{"compound": "K3N3Os", "space_group": "Cmcm", "method": "DFT (r2SCAN)", "calculated Eg (direct) [eV]": 2.59, "calculated Eg (with SOC) [eV]": 2.47}